Computed values

| Formula | Symmetry | System | Method | Remark | Result |
|---|---|---|---|---|---|
| reaction Ru(EtCp)2* → Ru(cyclo[C(CHCH3)CHCHCHCH])(EtCp)* + H* on Ru(0001) precovered with 3.8 NH per nm² | - | supercell area of 1.59 nm² | r2SCAN+rVV10//rev-vdW-DF2 | the same calculation in rev-vdW-DF2 missed its lab check on clean surfaces' barriers | ETS − EIS, with the adsorbed reactant as initial state 0.61 eV; ETS(covered) − ETS(clean), both relative to the gas phase 0.75 eV |
| amorphous InGaZnO4 | - | Zn atom (neighbours O at 1.88, 1.90 and 2.02 Å; H at 1.73 Å; nearest metal Zn at 2.71 Å; 1.73 Å from the defect) at interstitial H (charge 0; as H on metal; nearest metals Zn at 1.7 Å, Zn at 1.7 Å, Ga at 3.1 Å, Ga at 3.2 Å and Zn at 3.4 Å) | r2SCAN | a learned potential made the glass; the structure isn't a minimum in HSE06; this form is never the stable one in HSE06 | s contribution to the local spin moment in the PAW sphere -0.007 electrons; on-site p spin magnetisation within the PAW radius 0.011 electrons; d spin density integrated over the atom's PAW sphere 0.056 electrons |
| loss of one F atom from adsorbed SiCl₂F to the surface, forming SiCl₂* and F*, on Si-terminated MoSi₂(112) in the tetragonal phase | - | - | optB88-vdW//rev-vdW-DF2 | the same calculation in rev-vdW-DF2 missed its lab check; the saddle has no imaginary mode on a rigid slab | ETS − EIS, with the adsorbed reactant as initial state 0.51 eV |
| bixbyite In₂O₃ | - | hydrogen-nitrogen pair (Hᵢ–N_O), charge 0, C1 symmetry, local vibrational mode: the 3rd highest of 4, a bend or wag of H across its bond to N | PBEsol at r2SCAN's lattice | - | harmonic wavenumber 778 cm^-1 |
| the aqueous cleavage of the Si-O bond of Si(OH)3-OCH3 (a cluster model of deposited SiO2) by water | - | 3 further explicit waters, in pure water, associative path | PBE0-D3(BJ)/SMD//B3LYP-D4 | this method missed its lab check; the change with temperature is unreliable | decadic logarithm of the Eyring–Polanyi rate per bond in s⁻¹ at 80 °C in neat water -1.1; decadic logarithm of the Eyring–Polanyi rate per bond in s⁻¹ at 160 °C in neat water -0.3 |
| bare TiN(100) | - | reaction Ru(tmm)(CO)3 → Ru(tmm)(CO)2* + CO* (Ru(tmm)(CO)3 = tricarbonyl(trimethylenemethane)ruthenium) at a full inhibitor layer of pivalic acid (bound by tBuCOOH → C5H9O2* + ½ H2; 3.9 per nm²), 1.78 nm² cell | rev-vdW-DF2//r2SCAN+rVV10 | not checked against measurements; from a constrained structure, not a true saddle; the reference layer relaxed to a lower form | transition-state energy relative to the separated reactants 5.87 eV; change in transition-state energy due to the inhibitor (inhibited − uninhibited, most favorable site on each) 6.17 eV |
| otherwise hydrogen-terminated Ge(001) 2x1 surface whose outermost substrate layer is Si | - | reaction Cl* + H* → HCl(g) (recombinative desorption; both atoms leave one Si atom) with both atoms from the first of two neighbouring top atoms that aren't dimerised (SiH-Cl and SiH-H), 2.56 nm² supercell | transition-state theory on HSE06-D3(BJ)//r2SCAN+rVV10 with a CCSD(T) cluster correction | r2SCAN+rVV10 missed its lab check on barriers | log10 of the rate constant in s⁻¹ at 300 °C -10.9; log10 of the rate constant in s⁻¹ at 400 °C -7.2; log10 of the rate constant in s⁻¹ at 500 °C -4.5 |
| W | Im-3m | free-standing 0.73 nm thick (111) film, 8 atomic layers, 300 K, current along [1-21] | PBEsol on rescaled r2SCAN geometries | not checked against measurements; functionals differ widely on its moments | ballistic electrical conductance per unit width with a rigid -0.2 eV shift of the Fermi level 4.29 G₀/nm; ballistic electrical conductance per unit width with a rigid -0.1 eV shift of the Fermi level 5.26 G₀/nm; ballistic electrical conductance per unit width with a rigid +0.1 eV shift of the Fermi level 6.13 G₀/nm; ballistic electrical conductance per unit width with a rigid +0.2 eV shift of the Fermi level 4.94 G₀/nm |
| wurtzite AlN with 16.7% Mg and 16.7% Sn on the cation sublattice | - | no applied stress, one SQS realization with cell contents Al₃₂Mg₈Sn₈N₄₈ | LDA | the same calculation in r2SCAN+rVV10 missed its lab check | ε∞ perpendicular to c 5.05; ε∞ (E ∥ c) 5.32 |
| substrate-free Hf₀.₅Zr₀.₅O₂ film with a thickness of 8 cation layers, cut parallel to the (011) plane of the polar Pca21 crystal | - | polar axis c, Hf and Zr in alternate planes, with 2 × (F⁻ added on the positive face and O replaced by F on the negative face) per 37 Å² cell, faces named by its polarization as cut | r2SCAN+rVV10 | not checked against measurements; the film left that phase as it relaxed, and what it became depends on the search | effective CN in cation plane 7, counted from the surface toward which the polarization points 6.7; effective CN in cation plane 8, counted from the surface toward which the polarization points 5.5 |
| gas-phase dissociative electron attachment e⁻ + Ta(NtBu)(OH) → Ta(OH) + NtBu⁻ | - | - | r2SCAN-D4//ωB97X-D3(BJ) | not checked against measurements | thermochemical reaction threshold ΔE(0 K) 5.94 eV |
| atomic Cl adsorbed on hydroxylated α-Al2O3(0001), with 15.3 bridging OH per nm² | - | surface coverage 0.73 /nm² | RPBE-D3//r2SCAN+rVV10 | not checked against measurements | Ead (negative values indicate attraction to the surface) -1.08 eV; adsorption energy relative to ½ Cl₂ 0.21 eV |
| clean RuAl(110) | - | C atom (in C4F3; bonded to C, and to 2 Ru and Al of the surface) of reacted hexafluorobutadiene (split into 3 × F (on Al and Ru) and C4F3 (on Al and Ru)), at a coverage of 1.00/nm² | r2SCAN+rVV10 | other products may be lower | length of the C–C bond 1.40 Å; shortest C–Ru bond length to the surface 1.88 Å; length of the longest bond from carbon to surface ruthenium 2.12 Å; C–Al(surf) bond length 2.13 Å; perpendicular height above the outermost heavy atom of the adsorbate-free substrate 1.3 Å |
| the gas-phase reaction HfCp2(NH2)2 → HfCp2(NH2) + NH2 | - | - | r2SCAN-D4//PBE0-D3(BJ) | not checked against measurements | bond dissociation energy at 298 K (as an enthalpy) 343.0 kJ/mol |
| asymmetrical tilt grain boundary Σ3 (441)/(225), rotation axis [11̄0], in fcc Ir | - | - | LAK + Landauer transport | the same calculation in r2SCAN missed its lab check | RA product 0.289 fΩ m²; R̄ (incident from (441) grain) 36.0 %; R̄ (incident from (225) grain) 36.9 %; Landauer conductance divided by cross-sectional area 1.259 ×10¹⁵ S/m² |
| amorphous In-Ga-Zn oxide (In:Ga:Zn = 1:1:2) | - | Ga atom (neighbours O at 1.85, 1.85, 1.88 and 1.89 Å; nearest metal Ga at 2.74 Å; 5.07 Å from the defect) at an O vacancy (charge +1; the missing O was bonded to 1 In, 1 Ga and 2 Zn; nearest metals In at 1.8 Å, Zn at 2.4 Å, Zn at 2.4 Å, Ga at 2.7 Å and Zn at 3.4 Å) | HSE06 on r2SCAN geometries | not checked against measurements; a learned potential made the glass; this method's Ga and In couplings were 30 to 70% too small in two measured radicals; the isotropic part lacks core polarization; this form is never the stable one in HSE06 | a_iso for ⁶⁹Ga 45.5 MHz; ⁶⁹Ga hyperfine tensor eigenvalue closest to zero 41.8 MHz; intermediate-magnitude principal value of the ⁶⁹Ga hyperfine tensor 42.2 MHz; ⁶⁹Ga hyperfine tensor eigenvalue of greatest magnitude 52.6 MHz |
| Ge(100)-(2×1):H with one H per dimer atom | - | reaction Ge2H6 → GeH2(GeH3)* + H*, surface cell area 1.28 nm² | r2SCAN+rVV10 | this method missed its lab check on barriers | ETS − EIS, with the adsorbed state as initial state (IS) 1.94 eV; transition-state energy relative to the separated reactants 1.56 eV |
| ZrO₂(1̄11) (monoclinic, clean surface) | - | N atom (in C6H18HfN3; bonded to 2 C and Hf, and to Zr of the surface; one of 2 alike) of the adsorbed product of the step Hf(NMe2)4 → Hf(NMe2)3* + NMe2*, at a coverage of 0.75/nm² | PBEsol ΔSCF on r2SCAN+rVV10 geometries | its lab check passed, but had no case like this; the product may have lower forms | N 1s BE (vs. E_vac of the adsorbate-free surface, one-point calibration to experiment) 403.19 eV |
| layered hexagonal (held flat) AlN with Zn on 2.08% of the cation sites and O on 2.08% of the anion sites | - | stress-free, one quasi-random Al47ZnN47O cell | PBEsol | not checked against measurements | a-axis lattice constant 3.303 Å; lattice constant c 4.151 Å |
| HI/c-TaN(100), clean surface, distorted | - | molecularly adsorbed at 0.65 per nm² | vdW-DF2 | the same calculation in r2SCAN+rVV10 missed its lab check; the thin slab distorts; the surface is metastable, as it has a lower form; at best metastable, as a reacted form is lower in r2SCAN+rVV10 | Ead (negative values indicate attraction to the surface) -0.35 eV |
| gas-phase electron-impact dissociative ionization CoBr(CO)₂ + e⁻ → Br⁺ + Co(CO)₂ + 2e⁻ | - | - | ωB97M-V//ωB97X-D3(BJ) | not checked against measurements; the double hybrid and the other functionals disagree | thermochemical reaction threshold ΔE(0 K) 15.06 eV |
| bare Cu(111) | - | reaction Ru(EtCp)2 → C14H17Ru* + H* (by C-H scission; Ru(EtCp)2 = bis(ethylcyclopentadienyl)ruthenium) at a full inhibitor layer of ethanol (bound by EtOH → C2H5O* + ½ H2; 4.7 per nm²), 1.48 nm² cell, gas at 10 Pa | transition-state theory on rev-vdW-DF2//r2SCAN+rVV10 | not checked against measurements; an unconfirmed saddle; the inhibitors move aside, over an unknown barrier; with estimated vibrations | Arrhenius activation energy of the reaction from the adsorbed state at 250 °C 1.56 eV; log10 of the forward rate constant from the adsorbed state (s⁻¹) at 250 °C -1.2; base-10 logarithm of the reverse rate coefficient in s⁻¹ at 250 °C 6.7; log10 of the reaction probability at 250 °C -15.6 |
| gaseous Ru(iPrCp) | - | name: (isopropylcyclopentadienyl)ruthenium | binary-encounter-Bethe (BEB) theory on Hartree-Fock orbitals with an ωB97M-V threshold | not checked against measurements; Hartree-Fock's electronic state may differ from DFT's | total electron ionization cross section at 8 eV 0.546 Å²; total electron ionization cross section at 10 eV 1.49 Å²; total electron ionization cross section at 12 eV 2.92 Å²; total electron ionization cross section at 15 eV 5.55 Å²; total electron ionization cross section at 20 eV 10.8 Å²; total electron ionization cross section at 30 eV 18.3 Å² |
| SiCl4 adsorbed on fluorinated anatase TiO2(001), with 4.7 terminal F per nm² | - | molecularly adsorbed at 0.78 per nm² | RPBE-D3//r2SCAN+rVV10 | not checked against measurements; the real surface's reconstruction is left out | Ead (negative values indicate attraction to the surface) -0.41 eV |